Calculated properties

At the hybrid DFT (HSE06) level, Ga1 Ge1 O3 (space group P$\bar{3}$1m) (remark: or more) shows a smallest HSE06 direct gap between the first and second conduction bands near the band edge of 3 eV.